Simulation summary

According to a dielectric-dependent hybrid + spin-orbit coupling, the junction between KNbO3 and CaZrO3 grown on CaZrO3(001) has a hole barrier from the first layer into the second of 0.548 eV, a theoretical first layer's gap of 2.868 eV and a theoretical second layer's gap of 6.155 eV.
According to a dielectric-dependent hybrid + spin-orbit coupling, the junction between β-(Al0.25Ga0.75)2O3 and β-Al0.25In0.25Ga1.5O3 grown on β-(Al0.25Ga0.75)2O3(010) (remark: this method failed a lab check: barrier for holes) has a hole barrier from the first layer into the second of -0.003 eV.
According to a dielectric-dependent hybrid + spin-orbit coupling, the junction between PbTiO3 and KTaO3 grown on PbTiO3(001) has a hole barrier from the first layer into the second of 1.245 eV, a theoretical first layer's gap of 2.467 eV and a theoretical second layer's gap of 3.826 eV.
At the a dielectric-dependent hybrid + spin-orbit coupling level, the junction between β-Ga2O3 and β-(In0.25Ga0.75)2O3 grown on β-In0.25Ga1.75O3(−201) (remark: this method failed a lab check: barrier for holes) shows a hole barrier from the first layer into the second of -0.218 eV.
According to HSE06 + spin-orbit coupling, In0.0625Al0.9375N/Al0.4375Ga0.5625N on AlN(0001) (remark: this method failed a lab check: barrier for holes) has a hole barrier from the first layer into the second of -0.285 eV.
At the HSE06 + spin-orbit coupling level, InP/Cd0.625Mg0.375S on InP(110) shows a hole barrier from the first layer into the second of 1.218 eV, a theoretical first layer's gap of 1.384 eV and a theoretical second layer's gap of 2.687 eV.
At the a dielectric-dependent hybrid + spin-orbit coupling level, the junction between β-Ga2O3 and β-(In0.125Ga0.875)2O3 grown on β-(In0.125Ga0.875)2O3(001) (remark: this method failed a lab check: barrier for holes) shows a hole barrier from the first layer into the second of 0.046 eV.
According to a dielectric-dependent hybrid + spin-orbit coupling, the junction between BiScO3 and NaTa0.75Nb0.25O3 grown on KTaO3(001) has a hole barrier from the first layer into the second of 0.808 eV, a theoretical first layer's gap of 3.525 eV and a theoretical second layer's gap of 3.666 eV.
At the HSE06 + spin-orbit coupling level, the junction between In0.1875Al0.6875Ga0.125N and AlGaN (Al fraction 0.3125) grown on GaN(0001) (remark: this method failed a lab check: barrier for holes) shows a hole barrier from the first layer into the second of -0.103 eV.
According to a dielectric-dependent hybrid + spin-orbit coupling, the junction between SrSnO3 and LaScO3 grown on LaInO3(001) has a hole barrier from the first layer into the second of -0.568 eV, a theoretical first layer's gap of 3.935 eV and a theoretical second layer's gap of 6.049 eV.
At the a dielectric-dependent hybrid + spin-orbit coupling level, BaSn0.5Ge0.5O3/SrZr0.75Hf0.25O3 on BaSn0.5Ge0.5O3(001) shows a hole barrier from the first layer into the second of 0.313 eV, a theoretical first layer's gap of 2.042 eV and a theoretical second layer's gap of 5.986 eV.
At the a dielectric-dependent hybrid + spin-orbit coupling level, the junction between BaZr0.75Sn0.25O3 and BaSn0.5Ti0.5O3 grown on BaSn0.5Ti0.5O3(001) shows a hole barrier from the first layer into the second of -0.339 eV, a theoretical first layer's gap of 5.942 eV and a theoretical second layer's gap of 4.799 eV.